Simulation summary

(101) surface of α-cristobalite SiO₂ with 4.9 Q³ silanols/nm², band of the antisymmetric N-C stretch of CH3 bonded to N (mixed with the rock of CH3 bonded to N; the higher in wavenumber of 2 such; one mode per cell) at the reacting site after the step O-HfCl3* + Me2NNH2 → O-HfCl2(NHNMe2)* + HCl (earlier: HfCl4 binds at O-H and loses Cl as HCl), 1.6 nm² cell / rev-vdW-DF2 (remark: such values missed their lab check in r2SCAN+rVV10; the product may have lower forms) / vibrational frequency in the harmonic approximation 1182 1/cm